Crystal, System, Functional, Remark, "lg of the uptake rate on TiN(100) relative to that on Si3N4, at 150 °C", "lg of the uptake rate on TiN(100) relative to that on Si3N4, at 250 °C", "lg of the uptake rate on TiN(100) relative to that on Si3N4, at 350 °C"
bare TiN(100) versus amorphous Si3N4 with 4.3 NH2 and 4.3 NH per nm², "initial uptake of bis(ethylcyclopentadienyl)ruthenium after the inhibitor hexamethyldisilazane (100 Pa; a full layer wherever it stays), precursor at 10 Pa", transition-state theory on optB88-vdW//r2SCAN+rVV10 (no better than guessing on published processes), "r2SCAN+rVV10 missed its lab check on sticking probabilities; first steps on ideal surfaces, not a film's selectivity; one patch of a glass that a learned potential made; the slab has a lower form; this approach missed its lab check on selectivity; uptake on Si3N4 is rough; uptake on TiN(100) is rough", 1.9, 1.6, 1.5